DFT-r2SCAN predicts that a regular Ge-Ge bond near the GeO2/Ge(001) interface with an F atom added (depth in Ge = 1.1 Å, relative to interface 1) (remark: one site in one model; the same calculation in HSE06 missed its lab check) has a +1/-1 trap level above the germanium valence band edge of 0.08 eV.